Relaxed structures from a DFT study of these cases:
- the reaction Al(NMe3)* + NMe3(g) → Al(NMe3)2* at a top Al atom (originally bonded to 6 F) on α-AlF3(01-12) at its sixfold site
- the reaction Al(NMe3)2* + 3 F* → Al vacancy + AlF3(NMe3)2(g) at a top Al atom (originally bonded to 6 F) on α-AlF3(01-12) at its sixfold site
- the reaction Al* + 3 F* → Al vacancy + AlF3(g) at a top Al atom (originally bonded to 6 F) on α-AlF3(01-12) at its sixfold site
- the reaction Al* + 3 F* + 2 NMe3(g) → Al vacancy + AlF3(NMe3)2(g) at a top Al atom (originally bonded to 6 F) on α-AlF3(01-12) at its sixfold site
- the vacancy left by removing a top Al atom (originally bonded to 6 F) and 3 F on α-AlF3(01-12) at its sixfold site
- the etch reaction AlF3(s) + 2 NMe3(g) → AlF3(NMe3)2(g) of bulk AlF3 (R-3c)
- a top Al atom (originally bonded to 6 F) carrying 1 NMe3 on α-AlF3(01-12) at its sixfold site
- a top Al atom (originally bonded to 6 F) carrying 2 NMe3 on α-AlF3(01-12) at its sixfold site

They can include metastable forms and reference structures, such as a clean host or a free molecule. Learned potentials proposed many of the starting structures, and made any amorphous part.

A slab (Al48C6F144H18N2), relaxed in r2SCAN+rVV10 with the first 56 atoms held:
218
Lattice="13.872 0 0 0.5614 13.8607 0 0 0 30" pbc="T T F"
F 6.68 0.451 6
F 13.616 0.451 6.001
F 3.353 3.916 6
F 10.285 3.914 6.001
F 6.958 7.379 6.001
F 13.898 7.383 6
F 3.633 10.847 6
F 10.57 10.849 6
F 1.965 0.369 7.363
F 8.901 0.369 7.363
F 3.991 1.794 7.396
F 10.927 1.794 7.397
F 5.574 3.834 7.363
F 12.509 3.834 7.362
F 0.663 5.26 7.395
F 7.6 5.259 7.396
F 2.246 7.3 7.363
F 9.181 7.299 7.362
F 4.272 8.725 7.396
F 11.207 8.725 7.395
F 5.854 10.765 7.363
F 12.791 10.765 7.363
F 0.944 12.19 7.396
F 7.88 12.19 7.396
Al 0.153 0.141 7.579
Al 7.089 0.141 7.579
Al 3.762 3.606 7.579
Al 10.697 3.606 7.58
Al 0.434 7.072 7.579
Al 7.37 7.071 7.579
Al 4.042 10.536 7.579
Al 10.978 10.537 7.579
Al 3.605 0.18 7.966
Al 10.541 0.18 7.967
Al 0.277 3.646 7.966
Al 7.214 3.645 7.967
Al 3.886 7.111 7.966
Al 10.822 7.111 7.965
Al 0.559 10.576 7.966
Al 7.494 10.576 7.966
F 6.93 1.913 8.076
F 13.866 1.913 8.076
F 2.002 3.298 8.083
F 8.938 3.297 8.086
F 3.603 5.378 8.076
F 10.539 5.378 8.075
F 5.611 6.763 8.085
F 12.546 6.763 8.082
F 7.211 8.843 8.075
F 14.147 8.843 8.077
F 2.283 10.227 8.084
F 9.219 10.228 8.083
F 3.883 12.308 8.076
F 10.819 12.308 8.077
F 5.891 13.693 8.084
F 12.827 13.693 8.084
F 4.136 3.344 9.426
F 11.072 3.356 9.428
F 0.814 6.786 9.415
F 7.745 6.812 9.426
F 11.346 10.241 9.422
F 4.439 10.272 9.419
F 1.117 13.734 9.432
F 8.002 13.751 9.437
F 3.314 0.601 9.628
F 10.247 0.59 9.62
F 6.89 4.079 9.611
F 13.836 4.063 9.615
F 3.57 7.541 9.617
F 10.51 7.52 9.624
F 7.183 11 9.615
F 14.101 11.026 9.592
F 12.42 0.593 10.831
F 0.955 8.93 10.814
F 2.425 10.995 10.813
F 11.51 12.372 10.809
F 0.673 2.005 10.927
F 7.589 2.031 10.895
F 2.122 4.067 10.863
F 9.058 4.07 10.879
F 4.262 5.495 10.895
F 11.2 5.478 10.93
F 5.728 7.546 10.89
F 12.671 7.516 10.88
F 7.875 8.953 10.868
F 9.354 10.986 10.907
F 4.558 12.426 10.91
F 5.462 0.608 10.971
Al 3.869 3.752 11.139
Al 0.549 7.2 11.12
Al 7.486 7.222 11.14
Al 4.168 10.683 11.125
Al 11.114 10.678 11.146
Al 0.257 0.263 11.157
Al 7.235 0.283 11.176
Al 10.807 3.717 11.159
Al 0.407 3.741 11.344
Al 7.342 3.762 11.342
Al 0.709 10.661 11.273
Al 7.638 10.684 11.347
Al 10.715 0.24 11.393
Al 3.739 0.296 11.376
Al 4.018 7.223 11.353
Al 10.956 7.209 11.368
F 10.439 2.027 11.609
F 3.482 2.057 11.629
F 5.58 3.445 11.611
F 12.538 3.42 11.607
F 7.087 5.534 11.601
F 14.046 5.51 11.617
F 2.264 6.903 11.62
F 9.199 6.906 11.634
F 3.769 8.99 11.619
F 10.725 8.976 11.634
F 12.845 10.312 11.572
F 5.873 10.363 11.621
F 7.373 12.437 11.607
F 14.346 12.405 11.612
F 2.545 13.827 11.644
F 9.497 13.793 11.588
F 13.784 0.682 12.932
F 7.014 0.762 12.929
F 3.531 4.216 12.883
F 10.494 4.163 12.896
F 7.173 7.709 12.885
F 14.108 7.69 12.862
F 10.842 11.144 12.912
F 3.824 11.162 12.871
F 1.228 10.302 12.955
F 11.703 13.74 12.989
F 4.076 0.048 13.132
F 0.836 3.484 13.056
F 7.703 3.55 13.058
F 4.397 6.952 13.086
F 11.35 6.974 13.107
F 8.019 10.351 13.059
F 13.036 10.983 14.07
F 12.682 4.287 14.244
F 7.97 12.526 14.198
F 1.191 12.499 14.254
F 5.658 4.159 14.405
F 7.805 5.672 14.446
F 2.376 7.601 14.421
F 4.461 9.094 14.404
F 5.981 10.976 14.447
F 4.191 2.17 14.512
Al 3.925 3.917 14.535
F 0.955 5.633 14.451
Al 0.641 7.353 14.502
Al 7.586 7.407 14.534
F 9.339 7.582 14.451
F 11.491 9.095 14.526
Al 4.249 10.827 14.504
Al 0.309 0.386 14.584
Al 7.283 0.409 14.624
F 2.058 0.585 14.582
Al 10.929 3.901 14.558
Al 11.315 10.831 14.559
Al 0.841 10.767 14.655
F 11.356 2.341 14.93
Al 0.466 3.878 14.85
Al 7.446 3.894 14.892
Al 4.138 7.35 14.916
Al 7.797 10.866 14.856
Al 3.862 0.417 14.967
F 7.065 2.138 15.03
Al 11.092 7.328 14.952
F 0.153 2.069 15.052
F 2.292 3.594 15.123
F 9.227 3.641 15.062
F 5.942 7.134 15.124
F 12.912 7.058 15.135
F 0.523 9.035 15.088
F 2.588 10.55 15.116
F 9.629 10.743 15.055
F 5.635 0.115 15.172
F 10.799 5.548 15.179
F 3.813 5.565 15.161
F 7.54 9.054 15.168
F 4.14 12.449 15.167
F 8.773 0.355 15.355
F 11.796 11.819 15.926
F 13.691 13.701 15.906
H 10.694 0.856 16.313
F 14.219 11.256 16.275
F 7.545 11.33 16.446
F 14.005 4.202 16.459
F 7.131 4.285 16.489
F 10.808 7.723 16.548
F 3.827 7.791 16.499
F 3.569 0.762 16.584
H 2.294 12.753 16.677
H 9.998 12.782 16.901
Al 13.12 12.396 17.241
H 0.884 1.044 17.344
C 10.898 1.013 17.364
H 11.809 1.601 17.469
C 2.212 12.469 17.72
H 10.059 1.556 17.807
H 2.169 11.386 17.806
C 10.321 12.82 17.931
N 11.621 13.563 18.04
H 3.093 12.855 18.236
C 0.66 0.677 18.342
F 12.786 11.17 18.342
H 10.445 11.819 18.336
N 0.988 13.068 18.321
H 9.569 13.365 18.506
H 13.662 1.205 18.722
H 1.522 0.901 18.975
C 11.802 13.801 19.492
H 12.102 0.577 19.67
H 0.745 11.516 19.736
C 0.973 12.578 19.729
H 10.357 0.454 19.878
H 11.92 12.847 20.001
H 1.953 12.759 20.176
H 14.096 13.106 20.307

A slab (Al48C6F144H18N2), relaxed in r2SCAN+rVV10 with the first 56 atoms held:
218
Lattice="13.872 0 0 0.5614 13.8607 0 0 0 30" pbc="T T F"
F 6.68 0.451 6
F 13.616 0.451 6.001
F 3.353 3.916 6
F 10.285 3.914 6.001
F 6.958 7.379 6.001
F 13.898 7.383 6
F 3.633 10.847 6
F 10.57 10.849 6
F 1.965 0.369 7.363
F 8.901 0.369 7.363
F 3.991 1.794 7.396
F 10.927 1.794 7.397
F 5.574 3.834 7.363
F 12.509 3.834 7.362
F 0.663 5.26 7.395
F 7.6 5.259 7.396
F 2.246 7.3 7.363
F 9.181 7.299 7.362
F 4.272 8.725 7.396
F 11.207 8.725 7.395
F 5.854 10.765 7.363
F 12.791 10.765 7.363
F 0.944 12.19 7.396
F 7.88 12.19 7.396
Al 0.153 0.141 7.579
Al 7.089 0.141 7.579
Al 3.762 3.606 7.579
Al 10.697 3.606 7.58
Al 0.434 7.072 7.579
Al 7.37 7.071 7.579
Al 4.042 10.536 7.579
Al 10.978 10.537 7.579
Al 3.605 0.18 7.966
Al 10.541 0.18 7.967
Al 0.277 3.646 7.966
Al 7.214 3.645 7.967
Al 3.886 7.111 7.966
Al 10.822 7.111 7.965
Al 0.559 10.576 7.966
Al 7.494 10.576 7.966
F 6.93 1.913 8.076
F 13.866 1.913 8.076
F 2.002 3.298 8.083
F 8.938 3.297 8.086
F 3.603 5.378 8.076
F 10.539 5.378 8.075
F 5.611 6.763 8.085
F 12.546 6.763 8.082
F 7.211 8.843 8.075
F 14.147 8.843 8.077
F 2.283 10.227 8.084
F 9.219 10.228 8.083
F 3.883 12.308 8.076
F 10.819 12.308 8.077
F 5.891 13.693 8.084
F 12.827 13.693 8.084
F 4.139 3.345 9.422
F 11.065 3.367 9.443
F 0.813 6.783 9.414
F 7.746 6.817 9.428
F 11.344 10.242 9.425
F 4.441 10.269 9.418
F 1.115 13.731 9.433
F 8.015 13.744 9.423
F 3.29 0.605 9.62
F 10.245 0.583 9.623
F 6.904 4.089 9.612
F 13.836 4.061 9.615
F 3.569 7.545 9.616
F 10.514 7.503 9.63
F 7.184 11.003 9.615
F 14.097 11.027 9.59
F 12.422 0.589 10.837
F 0.951 8.927 10.807
F 2.425 10.992 10.808
F 11.504 12.373 10.814
F 5.45 0.607 10.896
F 0.678 2 10.928
F 7.592 2.039 10.872
F 2.124 4.066 10.853
F 9.066 4.076 10.924
F 4.264 5.5 10.889
F 12.668 7.508 10.883
F 5.728 7.551 10.887
F 7.876 8.962 10.875
F 9.355 10.993 10.91
F 4.556 12.426 10.896
F 11.195 5.469 10.987
Al 7.224 0.293 11.147
Al 3.871 3.755 11.134
Al 0.548 7.196 11.119
Al 7.485 7.228 11.143
Al 4.169 10.685 11.123
Al 0.259 0.259 11.159
Al 10.813 3.707 11.189
Al 11.113 10.678 11.151
Al 0.413 3.736 11.342
Al 7.343 3.765 11.346
Al 0.709 10.657 11.266
Al 7.638 10.695 11.349
Al 10.709 0.235 11.4
Al 3.741 0.298 11.358
Al 4.019 7.227 11.351
Al 10.954 7.21 11.379
F 10.439 2.015 11.607
F 3.487 2.058 11.624
F 5.58 3.448 11.604
F 12.547 3.406 11.607
F 7.086 5.539 11.606
F 14.05 5.506 11.616
F 2.265 6.905 11.62
F 9.196 6.914 11.643
F 3.769 8.993 11.62
F 10.722 8.978 11.634
F 12.846 10.311 11.572
F 5.874 10.368 11.623
F 7.368 12.449 11.604
F 14.349 12.399 11.613
F 2.55 13.823 11.643
F 9.481 13.809 11.603
F 13.806 0.667 12.943
F 6.898 0.792 12.866
F 3.529 4.232 12.872
F 7.169 7.724 12.884
F 14.106 7.689 12.859
F 1.236 10.29 12.943
F 3.825 11.171 12.87
F 10.849 11.15 12.917
F 10.53 4.073 12.961
F 11.73 13.745 12.99
F 4.101 0.041 13.107
F 0.846 3.482 13.052
F 7.683 3.536 13.064
F 4.401 6.964 13.085
F 11.347 6.991 13.121
F 8.025 10.388 13.064
F 13.05 11.018 14.065
F 12.682 4.254 14.236
F 1.251 12.491 14.237
F 8.026 12.567 14.256
F 5.655 4.191 14.397
F 0.948 5.633 14.447
F 7.803 5.689 14.424
F 2.377 7.606 14.413
F 4.481 9.113 14.409
F 5.995 11.019 14.435
Al 7.307 0.477 14.524
F 4.217 2.186 14.458
Al 3.926 3.929 14.522
Al 0.642 7.353 14.498
Al 7.583 7.423 14.533
F 9.338 7.602 14.463
F 11.514 9.119 14.517
Al 4.265 10.849 14.503
Al 0.382 0.375 14.587
F 2.112 0.608 14.569
Al 0.858 10.768 14.632
Al 11.327 10.855 14.569
Al 10.931 3.929 14.658
F 8.935 0.611 14.796
Al 0.47 3.868 14.846
Al 3.915 0.436 14.94
Al 7.433 3.916 14.892
Al 4.14 7.363 14.914
Al 7.809 10.888 14.865
F 0.161 2.055 15.038
Al 11.096 7.367 14.961
F 5.677 0.119 15.126
F 7.024 2.16 15.073
F 2.301 3.588 15.111
F 9.203 3.667 15.057
F 5.942 7.143 15.13
F 12.916 7.073 15.144
F 0.531 9.041 15.075
F 2.603 10.554 15.117
F 9.64 10.749 15.062
F 3.805 5.577 15.156
F 10.807 5.589 15.207
F 7.53 9.073 15.155
F 4.145 12.469 15.176
F 11.388 2.545 15.451
F 11.809 11.822 15.947
F 13.826 13.674 15.944
H 10.747 0.454 16.017
F 14.236 11.244 16.255
F 14.029 4.194 16.457
F 7.118 4.333 16.484
F 3.816 7.809 16.494
F 7.539 11.321 16.459
F 3.662 0.818 16.554
F 10.815 7.783 16.551
C 10.351 0.265 17.005
H 2.395 13.136 16.95
H 10.267 13.252 16.996
H 12.513 1.709 17.163
H 9.781 1.142 17.316
Al 13.187 12.37 17.263
H 2.147 10.911 17.593
H 1.123 0.619 17.874
C 2.083 13.468 17.937
N 11.466 0.046 17.975
C 12.148 1.364 18.123
F 12.598 11.198 18.312
H 11.424 2.094 18.492
C 1.703 11.178 18.545
N 1.065 12.529 18.463
H 2.97 13.476 18.573
H 12.966 1.299 18.834
H 0.95 10.443 18.817
H 10.882 12.6 19.178
H 2.49 11.208 19.302
C 11.382 13.559 19.271
H 10.096 0.478 19.516
H 13.685 0.034 19.941
C 0.762 12.884 19.871
H 12.121 13.499 20.063
H 13.908 12.176 20.262
H 1.68 12.831 20.462

A slab (Al48C6F144H18N2), relaxed in r2SCAN+rVV10 with the first 56 atoms held:
218
Lattice="13.872 0 0 0.5614 13.8607 0 0 0 30" pbc="T T F"
F 6.68 0.451 6
F 13.616 0.451 6.001
F 3.353 3.916 6
F 10.285 3.914 6.001
F 6.958 7.379 6.001
F 13.898 7.383 6
F 3.633 10.847 6
F 10.57 10.849 6
F 1.965 0.369 7.363
F 8.901 0.369 7.363
F 3.991 1.794 7.396
F 10.927 1.794 7.397
F 5.574 3.834 7.363
F 12.509 3.834 7.362
F 0.663 5.26 7.395
F 7.6 5.259 7.396
F 2.246 7.3 7.363
F 9.181 7.299 7.362
F 4.272 8.725 7.396
F 11.207 8.725 7.395
F 5.854 10.765 7.363
F 12.791 10.765 7.363
F 0.944 12.19 7.396
F 7.88 12.19 7.396
Al 0.153 0.141 7.579
Al 7.089 0.141 7.579
Al 3.762 3.606 7.579
Al 10.697 3.606 7.58
Al 0.434 7.072 7.579
Al 7.37 7.071 7.579
Al 4.042 10.536 7.579
Al 10.978 10.537 7.579
Al 3.605 0.18 7.966
Al 10.541 0.18 7.967
Al 0.277 3.646 7.966
Al 7.214 3.645 7.967
Al 3.886 7.111 7.966
Al 10.822 7.111 7.965
Al 0.559 10.576 7.966
Al 7.494 10.576 7.966
F 6.93 1.913 8.076
F 13.866 1.913 8.076
F 2.002 3.298 8.083
F 8.938 3.297 8.086
F 3.603 5.378 8.076
F 10.539 5.378 8.075
F 5.611 6.763 8.085
F 12.546 6.763 8.082
F 7.211 8.843 8.075
F 14.147 8.843 8.077
F 2.283 10.227 8.084
F 9.219 10.228 8.083
F 3.883 12.308 8.076
F 10.819 12.308 8.077
F 5.891 13.693 8.084
F 12.827 13.693 8.084
F 4.137 3.345 9.425
F 11.072 3.355 9.43
F 0.814 6.786 9.416
F 7.746 6.812 9.425
F 11.348 10.237 9.417
F 4.439 10.271 9.42
F 1.112 13.737 9.44
F 8.004 13.748 9.432
F 3.308 0.604 9.625
F 10.25 0.592 9.621
F 6.891 4.081 9.611
F 13.838 4.059 9.617
F 3.569 7.543 9.616
F 10.511 7.518 9.624
F 7.18 11.001 9.614
F 14.106 11.026 9.593
F 12.422 0.593 10.844
F 0.957 8.93 10.818
F 2.426 10.996 10.818
F 11.51 12.371 10.802
F 0.673 2.003 10.939
F 7.589 2.032 10.886
F 2.122 4.066 10.862
F 9.059 4.07 10.885
F 4.264 5.498 10.891
F 11.199 5.475 10.932
F 5.729 7.547 10.888
F 12.672 7.513 10.882
F 7.875 8.954 10.868
F 9.354 10.984 10.899
F 4.557 12.426 10.905
F 5.46 0.607 10.956
Al 3.87 3.754 11.137
Al 0.55 7.199 11.122
Al 7.486 7.222 11.139
Al 4.169 10.684 11.127
Al 11.115 10.676 11.137
Al 0.257 0.263 11.172
Al 7.234 0.284 11.167
Al 10.808 3.715 11.162
Al 0.409 3.739 11.349
Al 7.343 3.761 11.342
Al 0.711 10.661 11.277
Al 7.638 10.685 11.344
Al 10.714 0.238 11.394
Al 3.737 0.296 11.367
Al 4.02 7.226 11.352
Al 10.956 7.206 11.368
F 10.439 2.025 11.611
F 3.484 2.058 11.627
F 5.58 3.446 11.611
F 12.539 3.419 11.609
F 7.088 5.534 11.601
F 14.049 5.509 11.62
F 2.266 6.904 11.622
F 9.199 6.907 11.634
F 3.769 8.992 11.621
F 10.726 8.974 11.631
F 12.846 10.311 11.568
F 5.874 10.364 11.622
F 7.374 12.438 11.606
F 14.346 12.403 11.621
F 2.546 13.826 11.646
F 9.495 13.793 11.584
F 7.004 0.767 12.913
F 3.532 4.232 12.875
F 10.502 4.156 12.902
F 7.174 7.709 12.883
F 14.109 7.693 12.864
F 10.84 11.144 12.897
F 3.828 11.165 12.878
F 13.79 0.677 12.958
F 1.236 10.304 12.96
F 11.7 13.73 12.988
F 4.081 0.033 13.117
F 0.837 3.479 13.062
F 7.701 3.544 13.058
F 4.401 6.964 13.086
F 11.348 6.965 13.106
F 8.018 10.357 13.056
F 13.039 10.96 14.062
F 7.999 12.53 14.213
F 12.69 4.283 14.254
F 1.176 12.5 14.279
F 4.2 2.174 14.441
F 5.661 4.167 14.412
F 0.965 5.632 14.442
F 7.806 5.67 14.438
F 2.38 7.607 14.42
F 4.463 9.108 14.426
Al 3.929 3.92 14.523
Al 0.645 7.35 14.502
Al 7.585 7.404 14.532
F 9.338 7.576 14.457
F 11.497 9.082 14.508
Al 4.253 10.843 14.514
Al 11.314 10.814 14.534
F 5.987 10.995 14.453
Al 0.307 0.385 14.622
Al 7.3 0.422 14.601
F 2.064 0.583 14.579
Al 10.936 3.896 14.566
Al 0.839 10.764 14.66
Al 3.878 0.432 14.936
Al 0.476 3.876 14.857
Al 7.45 3.894 14.892
Al 4.139 7.353 14.918
Al 7.803 10.863 14.852
F 7.054 2.141 15.035
F 11.369 2.344 14.961
Al 11.095 7.322 14.953
F 9.633 10.717 15.04
F 5.651 0.109 15.139
F 0.164 2.069 15.084
F 2.304 3.588 15.12
F 9.229 3.636 15.058
F 5.943 7.132 15.126
F 12.916 7.055 15.135
F 0.531 9.032 15.098
F 2.588 10.569 15.133
F 8.83 0.418 15.246
F 10.803 5.543 15.187
F 3.811 5.568 15.152
F 7.533 9.054 15.157
F 4.144 12.465 15.181
F 11.785 11.835 15.875
F 13.651 13.706 15.934
F 14.21 11.256 16.282
H 10.691 0.929 16.36
F 7.569 11.315 16.449
F 3.643 0.842 16.545
F 14.027 4.228 16.461
F 7.144 4.291 16.49
F 10.816 7.729 16.546
F 3.825 7.781 16.505
H 2.192 12.694 16.672
H 9.979 12.812 16.739
H 1.267 0.495 17.246
Al 13.039 12.359 17.233
C 10.862 1.017 17.425
C 2.041 13.329 17.539
H 11.789 1.565 17.598
C 10.217 12.815 17.792
H 10.026 1.565 17.872
N 11.518 13.527 18.029
H 2.97 13.347 18.11
H 1.596 10.793 18.152
H 10.287 11.801 18.177
F 12.606 11.104 18.267
H 9.43 13.36 18.319
N 0.936 12.802 18.378
C 1.399 11.502 18.951
H 13.793 0.853 19.171
H 2.318 11.676 19.517
C 0.841 13.745 19.518
C 11.598 13.68 19.504
H 0.626 11.096 19.595
H 11.791 0.551 19.763
H 10.076 0.187 19.87
H 1.274 0.02 19.951
H 11.813 12.716 19.961
H 14.053 13.342 20.278
